Simulation summary

We ran PBE+U on FeTl2MgF6 (No. 65) and found that its formation energy is -2.74 eV/atom.
We ran PET-OMat-S (machine-learned potential) on CuCo (No. 221) and found that its formation energy is 0.26 eV/atom.
We ran PBEsol on TaNbN2 (No. 187) (P-6m2 order with 62% unlike pairs) and found that its formation energy is -1.37 eV/atom.
When LaRu2Si2 (I4/mmm) is calculated with PBE, the formation energy is -0.87 eV/atom.
When Mo3WS3Se5 (No. 6) is calculated with r2SCAN+rVV10 (remark: doubtful: it includes the strain energy of another functional's geometry), the formation energy is -0.82 eV/atom.
We ran PBEsol on Ni2Fe2N (P4/mmm) and found that its formation energy is -0.09 eV/atom.
We ran PBE+D3(BJ) on ReMo2S5Se (No. 156) and found that its formation energy is -0.75 eV/atom.
We ran PET-OMAD-S (machine-learned potential) on ScLuMg6 (No. 187) and found that its formation energy is -0.01 eV/atom.
When Al2GaN3 (No. 8) (Cm order with 39% unlike pairs) is calculated with PBE, the formation energy is -1.09 eV/atom.
When WMoO5 (No. 107) is calculated with PBEsol (remark: doubtful: it includes the strain energy of another functional's geometry), the formation energy is -1.91 eV/atom.
We ran revPBE on antiperovskite InTi3C (No. 221) and found that its formation energy is -0.56 eV/atom.
When IrTi3Si4 (No. 6) is calculated with PET-OMat-S (machine-learned potential), the formation energy is -0.63 eV/atom.
We ran PET-OMat-S (machine-learned potential) on InAu2BiSb2 (R3m) and found that its formation energy is -0.05 eV/atom.
When Ti2SnHfBa4O12 (No. 38) is calculated with LDA (remark: doubtful: it includes the strain energy of another functional's geometry), the formation energy is -3.47 eV/atom.
We ran LDA on Nb5MoN6 (No. 187) (remark: doubtful: it includes the strain energy of another functional's geometry) and found that its formation energy is -1.37 eV/atom.
When InCo4Ge (No. 187) is calculated with PBE, the formation energy is 0.18 eV/atom.